DFT results

Compound  Symmetry  Case  Theory  Remark  Result
rutile SnO2  P42/mnm  Pt on Sn's site, charge +1, spin 1/2, about D2h symmetry, nucleus: Sn with 6 O at 2.06 to 2.11 Å, 3.73 Å from the atom with the most spin, mean of 4 alike  r2SCAN on HSE06 geometries  -  local spin population from Voronoi analysis -0.001 electrons
the second transition state in the aqueous cleavage of the Si-N bond of Si(OSi(OH)3)(OH)2-NHSiH3 (a cluster model of nitride with silica on it) by two HF  -  3 further explicit waters, etchant at 1 mol/L, its parts already together, associative path; at this point: Si-N breaks  B3LYP-D4/C-PCM  -  r(Si–N_leaving) 2.371 Å; absolute value of the imaginary frequency 169 cm⁻¹
diamond cubic silicon  -  Cd_Si, total spin moment of 3 μB in the +1 charge state and 2 μB in the 0 charge state  HSE06  the spin is unsure; such values missed their lab check  reorganization energy in charge state +1, from the optimized geometry of charge state 0 0.12 eV; Huang–Rhys factor S for relaxation in charge state +1 from the geometry of charge state 0 5.6; effective mode energy in charge state +1, one-dimensional +1/0 configuration coordinate 22 meV; reorganization energy in charge state 0, from the optimized geometry of charge state +1 0.13 eV; Huang–Rhys factor S for relaxation in charge state 0 from the geometry of charge state +1 5.5; effective mode energy in charge state 0, one-dimensional +1/0 configuration coordinate 23 meV
gaseous ZnC7H14O2 in the saturated vapor over solid Zn4(C5H9O2)4(Et)4 (C5H9O2 has SMILES [O-]CC1CCCO1)  -  molecular crystal, space group I41/a, 2 formula units per primitive cell  rev-vdW-DF2  this method missed its lab check on differences between like compounds; melting and decomposition are ignored; this method overstates metal-organics' vapor pressures, on average over tenfold; this functional's sublimation energies depend on the pseudopotentials  vapour-phase mole fraction at the temperature where the vapour pressure reaches 1 Torr 1
Si3N4 on the polar faces of Al0.25Ga0.75N  -  N atom (bonded to 2 Si at 1.72 to 1.77 Å and 1 Ga at 1.96 Å; 0.0 Å from the defect's centre; 1.3 Å into the amorphous Si3N4 from the interface at the metal face (0001) of Al0.25Ga0.75N) at an N dangling bond (backed by two Si and one Ga) (charge -1; 1.3 Å into the amorphous Si3N4 from the interface at the metal face (0001) of Al0.25Ga0.75N) in a stack  HSE06 ΔSCF  atoms' shifts narrowly missed their lab check; one small model of the interface; includes this model's interface dipole  N 1s core-level shift (CLS) from the mean binding energy inside the Al0.25Ga0.75N in the absence of the defect -0.75 eV
bare Ir(111)  -  band of the Ir-F stretch of F bonded to Ir (one mode per cell) at the reacting site after the step MoF6 → MoF5* + F*, 1.0 nm² cell  r2SCAN+rVV10  the product may have lower forms  mean length of the bonds involved in the stretch 1.948 Å; Cartesian interatomic force constant along the bond 17.7 eV/Å²
amorphous Ga-Zn oxide (Ga:Zn = 1:1)  -  O atom (neighbours Ga at 1.93 Å (which has 5 O), Zn at 2.00 Å (5 O), Zn at 2.01 Å (4 O), Zn at 2.06 Å (4 O)), defect-free, quenched sample 2, 1 eV broadening, energy scale calibrated to ZnO's measured peak  r2SCAN with half a core hole  such values missed their lab check; a learned potential made the glass  rising-edge energy at 0.25 Mb in the O K-edge absorption spectrum 532.30 eV; O K-edge XAS intensity-weighted average energy (IWAE, 528–548 eV) 539.21 eV; oxygen K-edge absorption peak energy (1st of 2 peaks) 537.2 eV; energy of the 2nd of 2 peaks in the O K-edge XANES 543.4 eV
the aqueous cleavage of the Si-O bond of Si(OH)3-OGa(OH)2(H2O) (a cluster model of a silicate of Ga) by HF2⁻  -  3 further explicit waters, etchant at 1 mol/L, associative path  r2SCAN-D4/SMD//B3LYP-D4  this method missed its lab check; the metal has fewer neighbors than in many solids, so may react far more easily than its film; the metal may hold too few waters; forms with a further bridge, which can be much lower, were left out  activation free energy at 25 °C (largest rise from the reactants or any earlier minimum) 46.1 kJ mol⁻¹; base-10 logarithm of the per-bond Eyring rate in s⁻¹ at 25 °C and an etchant concentration of 1 mol L⁻¹ 4.7